Simulation summary

compound & symmetry & case & theory & mean atomic volume [Å^3/atom] \\
\hline
Au$_4$Br$_3$Cl & Cmm2 & - & r2SCAN+D4 & 27.2 \\
Mn-Ga compound MnGa$_2$ & C2/m & - & r2SCAN+rVV10 & 15.6 \\
LuOCl (lutetium oxychloride) & P4/nmm & spin polarization neglected & HSE06+D3 & 15.6 \\
Cs2LiAuCl6 & C2/m & - & r2SCAN+rVV10 & 27.7 \\